The initial uptake of MoCl5 after the inhibitor benzaldehyde (100 Pa; a full layer wherever it stays) on bare molybdenum(110) versus amorphous SiO₂, OH coverage 4.1 nm⁻² (under 10 Pa of precursor) was studied in transition-state theory on r2SCAN+rVV10 (no better than guessing on published processes) (remark: this method missed its lab check on sticking probabilities; first steps on ideal surfaces, not a film's selectivity; one patch of a glass that a learned potential made; the slab has a lower form; this approach missed its lab check on selectivity; uptake on Mo(110) may be too high; uptake on SiO2 may be too low), where its log10 of the uptake rate on Mo(110) over that on SiO2 (250 °C) equals 1.0, its log10 of the uptake rate on Mo(110) over that on SiO2 (400 °C) equals 1.8 and its log10 of the uptake rate on Mo(110) over that on SiO2 (550 °C) equals 2.2.